{"formula": "Rh2O3", "sg": "Pbcn", "case": "P substituting for O (site 1 of 2), 1 in 24", "xc": "DFT-HSE06", "energy of substitution [eV]": 3.08}
{"formula": "tetragonal CuCd2GaTe4", "sg": "No. 121", "case": "point defect In_Cd, 1 in 8", "xc": "DFT-HSE06", "energy of substitution [eV]": 1.24}
{"formula": "hcp Fe", "sg": "No. 194", "case": "point defect As_Fe, 1 in 36", "xc": "DFT-r2SCAN", "remark": "doubtful: the cells may be in different spin or electronic states, so their differences needn't come from the stated change", "energy of substitution [eV]": -17.66}
{"formula": "orthorhombic Ga5AlN6", "sg": "No. 25", "case": "point defect Ge_Ga (site 1 of 3), 1 in 20", "xc": "SOGGA11", "remark": "doubtful: it includes the strain energy of another functional's geometry", "energy of substitution [eV]": 1.74}
{"formula": "trigonal SrAuSi", "sg": "No. 164", "case": "point defect Ba_Sr, 1 in 18", "xc": "DFT-HSE06", "remark": "doubtful: it includes the strain energy of another functional's geometry", "energy of substitution [eV]": 0.17}
{"formula": "Y4CuSn8", "sg": "Pmm2", "case": "Sc substituting for Y (site 3 of 4), 1 in 8", "xc": "r2SCAN+D3(BJ)", "remark": "doubtful: it includes the strain energy of another functional's geometry", "energy of substitution [eV]": 0.59}
{"formula": "In3GaPSb3", "sg": "R3m", "case": "Si substituting for P, 1 in 4", "xc": "DFT-HSE06", "remark": "doubtful: it includes the strain energy of another functional's geometry", "energy of substitution [eV]": 1.34}
{"formula": "tetragonal LaY2In9", "sg": "No. 123", "case": "point defect Zr_Y, 1 in 4", "xc": "r2SCAN+SOC", "remark": "doubtful: it includes the strain energy of another functional's geometry", "energy of substitution [eV]": 0.95}
{"formula": "rhombohedral K2TlGaF6", "sg": "No. 148", "case": "point defect Br_F, 1 in 18", "xc": "r2SCAN+rVV10", "energy of substitution [eV]": 2.15}
{"formula": "ramsdellite TiO2", "sg": "No. 62", "case": "point defect Lu_Ti, 1 in 8", "xc": "r2SCAN+D3(BJ)-ATM", "energy of substitution [eV]": 1.89}
{"formula": "monoclinic ZnN6", "sg": "No. 5", "case": "point defect Fe_Zn, 1 in 4", "xc": "DFT-PBEsol", "energy of substitution [eV]": 1.39}
{"formula": "monoclinic Ti2Sn2S5Se3", "sg": "No. 8", "case": "point defect P_S (site 3 of 4), 1 in 10", "xc": "DFT-r2SCAN", "energy of substitution [eV]": 2.17}
{"formula": "tetragonal NbCoAl", "sg": "No. 107", "case": "point defect Mn_Nb, 1 in 9", "xc": "mBEEF", "remark": "doubtful: it includes the strain energy of another functional's geometry", "energy of substitution [eV]": 0.67}
{"formula": "orthorhombic ScPt2Ga7", "sg": "No. 69", "case": "point defect Si_Ga (12-fold site), 1 in 21", "xc": "PET-OMat-S (machine-learned potential)", "energy of substitution [eV]": 0.48}
{"formula": "monoclinic InGa7P6Sb2", "sg": "No. 6", "case": "point defect Te_Sb (next to 3 Ga and 1 In), 1 in 4", "xc": "MACE-MPA-0+D3(BJ) (machine-learned potential)", "energy of substitution [eV]": -0.38}
{"formula": "hexagonal WRh3", "sg": "No. 194", "case": "point defect Cu_W, 1 in 6", "xc": "DFT-r2SCAN", "energy of substitution [eV]": 1.21}